First-principles data

| Crystal | Case | Method | Remark | Isotropic ¹⁷O hyperfine coupling a [MHz] | Axial ¹⁷O hyperfine coupling b (A∥ = a + 2b) [MHz] |
|---|---|---|---|---|---|
| beta-gallium oxide | Ag substituting for Ga (AgGa), charge -1, spin 1/2, on the Ga site with 6 O at a mean 2.00 Å, about C1 symmetry, nucleus: O with 2 Ga at 1.80 Å and 1 Ag at 2.08 Å, 2.08 Å from the atom with the most spin | r2SCAN on HSE06 geometries | in a test radical the isotropic part was over 25% off the all-electron value | -83.1 | -16.5 |